First-principles data

[GGA-PBEsol] KLiTaNbO6 (R3), 1 + 1 superlattice (remark: doubtful: the cell is unstable against strain in DFT): elastic constant C11 = 142.3 GPa, elastic constant C12 = 15.58 GPa, elastic constant C13 = 21.44 GPa, elastic constant C33 = 188.2 GPa, elastic constant C44 = -63.38 GPa